Computed values

Formula  Symmetry  Functional  Result
Ti3Co2Cu  P4/mmm  EAM (force field)  modulus of rigidity (Hill average) 31.63 GPa; VRH-averaged elastic modulus E 87.42 GPa; elastic stiffness c11 130.8 GPa; elastic stiffness c12 118.6 GPa; elastic stiffness c13 120.9 GPa; elastic stiffness c33 126.4 GPa
Ta₄CSb₂P  P3̄m1  PET-OMat-S (machine-learned potential)  modulus of rigidity (Hill average) 61.44 GPa; VRH-averaged elastic modulus E 163.9 GPa; elastic stiffness c11 216.7 GPa; elastic stiffness c12 117.9 GPa; elastic stiffness c13 146.2 GPa; elastic stiffness c33 232.9 GPa
CsAlSi  P-6m2  PET-OMAD-S (machine-learned potential)  modulus of rigidity (Hill average) 19.31 GPa; VRH-averaged elastic modulus E 47.57 GPa; elastic stiffness c11 86.44 GPa; elastic stiffness c12 26.78 GPa; elastic stiffness c13 6.68 GPa; elastic stiffness c33 39.77 GPa
Ga₅SbAs₄  I4̄  GFN1-xTB (tight binding)  modulus of rigidity (Hill average) 27.22 GPa; VRH-averaged elastic modulus E 70.31 GPa; elastic stiffness c11 87.02 GPa; elastic stiffness c12 37.91 GPa; elastic stiffness c13 43.46 GPa; elastic stiffness c33 81.73 GPa
Sn₂ZnMgO₆  Imm2  MACE-MPA-0 (machine-learned potential)  modulus of rigidity (Hill average) 24.27 GPa; VRH-averaged elastic modulus E 65.10 GPa; highest Γ-point phonon frequency of the simulation cell 686.6 cm^-1; alloy formation enthalpy from the Amm2 parent compounds ZnSnO₃ and MgSnO₃ -0.216 meV/atom; VRH Poisson's ratio 0.341; longitudinal sound velocity vl (polycrystalline) 4.991 km s⁻¹
WInScO₆  P3̄1c  MACE-MPA-0+D3(BJ) (machine-learned potential)  modulus of rigidity (Hill average) 71.50 GPa; VRH-averaged elastic modulus E 186.1 GPa; elastic stiffness c11 298.0 GPa; elastic stiffness c12 139.1 GPa; elastic stiffness c13 105.2 GPa; elastic stiffness c33 177.7 GPa
TiTaWPt  F-43m  PET-MAD-S 1.6 (machine-learned potential)  modulus of rigidity (Hill average) 85.25 GPa; VRH-averaged elastic modulus E 224.7 GPa; elastic stiffness c11 286.1 GPa; elastic stiffness c12 165.2 GPa; elastic stiffness c44 107.3 GPa; VRH Poisson's ratio 0.318
Au₄Mg₃Ca  P4/mmm  PET-MAD-S 1.6 (machine-learned potential)  modulus of rigidity (Hill average) 23.58 GPa; VRH-averaged elastic modulus E 63.59 GPa; elastic stiffness c11 109.5 GPa; elastic stiffness c12 37.30 GPa; elastic stiffness c13 60.18 GPa; elastic stiffness c33 95.82 GPa